GeSi₁₃ (Imm2, no. 44), v_Si (q = 0) (site 5 of 7), 70-atom cell
functional: LDA
calculated gap between filled and empty levels: 0.000 eV